Simulation summary

Crystal & Symmetry & Theory & Result & lab value \\
\hline
Sc3Pt2In3 & Cmcm & r²SCAN & intermediate-to-maximum principal plasma frequency ratio 0.84; fraction of incident solar radiation absorbed by a flat surface 43 %; daylight transmittance at a film thickness of 10 nm 32 %; plasmonic quality factor −ε1/ε2 at 633 nm 0.18; reflectance at 633 nm 55 %; polarization-dependent reflectance difference (633 nm) 10 points & - \\
LiZnPS4 & I-4 & r²SCAN & bulk modulus B0 34 GPa & - \\
ordered MgSe₀.₂S₀.₈ & I4/mmm, no. 139 & r2SCAN+rVV10 & enthalpy of formation -1.64 eV per atom & - \\
AlTi4N3 & P63/mmc & r²SCAN & modulus of rigidity 164 GPa; elastic modulus 391 GPa & shear modulus = 127 GPa, Young's modulus = 310 GPa (polycrystal, less than 1 vol% TiN) \\